Formula  Space group  Case  Functional  Remark  Ionization potential [eV]
(100) VCdO3 surface  #62  21.4 Å film  r²SCAN  -  3.99
(001) BiCa2F surface  #129  8.8 Å film  PBEsol  -  3.15
Bi2NiF8  -  Sn_Bi defect in a sheet, 1 in 6  LDA+U  not the ground state; doubtful  6.78
(010) HgCu2GeSSe3 surface  #8  16.1 Å film  HSE12s  -  6.16
(001) HfBaSe3 surface  #63  13.0 Å film  r²SCAN  -  4.70
(010) IrSiTe surface  #14  6.3 Å film  PBEsol  -  4.85
Zn2TaN3  Cmc21  (100) surface, 14.6 Å film  HSE06  -  6.18
(100) ordered Sc0.2In0.8N surface  #87  7.3 Å film  HSE06  doubtful: the cells may differ in a second way, such as a distortion that only some of them made, so their differences needn't come from the stated change  4.72
ordered W0.25Mo0.75SeTe  -  Mo_Se^0 defect (site 3 of 4) in a sheet, 72-atom cell  r2SCAN+D3(BJ)-ATM  doubtful: the cell isn't fully relaxed  4.81
In2GaAsSb2  I-4m2  (100) surface, 6.6 Å film  PBEsol  -  4.53
Sb2SSeI2  Pm  sheet, 2 layers  rVV10  doubtful  5.68
TiO2  -  (001) slab, about 7 Å thick, with Ta for the outermost Ti  LDA  -  4.02
(100) InSc2N3 surface  #59  9.6 Å film  PBEsol  -  4.02
Sr2SeBr2  -  Cl_Br defect in a sheet, 1 in 14  r2SCAN+D3(BJ)  doubtful  7.03
(11-20) CeBaN2 surface  #194  7.3 Å film  PBEsol  -  2.00
CoCuK2H6  -  (11-20) slab, about 11 Å thick (on the ordered crystal's own axes), with F for the outermost H  HISS  -  5.75
BiSbSeTe2  #166  2D form, 3 layers  r2SCAN+D3(BJ)  doubtful  5.01
TiHf2S5Se  -  2D form  TASK  -  6.46
(010) Ca5As4P4 surface  #12  18.1 Å film  r2SCAN+D3(BJ)  -  3.77
CdGeN2  -  (010) slab, about 14 Å thick (on the ordered crystal's own axes), with Hg for the outermost Cd  PBEsol  -  5.92
(010) ordered Rb0.5K0.5C surface  #62  5.7 Å film  HISS  -  4.48
(010) NdSBr surface  #14  10.5 Å film  PBEsol  -  3.62
(10-10) AcOH surface  #166  6.0 Å film  r²SCAN  -  3.99
LiC2HO2  P-1  (010) surface, 4.7 Å film  PBEsol  -  6.16
GeO2  -  (001) slab, about 10 Å thick, with Se for the outermost O  HSE06  -  7.20
W3Mo2S10  -  sheet  HSE12s  -  6.21
(100) MgFr2F4 surface  #139  8.4 Å film  PBEsol  -  5.93
(11-20) ZnCaSbH surface  #166  6.5 Å film  PBEsol  -  4.18
(11-20) BeNaP surface  #187  3.7 Å film  PBEsol  -  3.47
(010) InBiSe3 surface  #62  4.1 Å film  HSE06  -  6.53
AlB2N3  -  2D form  HISS  -  6.62
Bi2Sb4SeTe8  #12  2D form, 1 layer  r2SCAN+D3(BJ)  -  5.14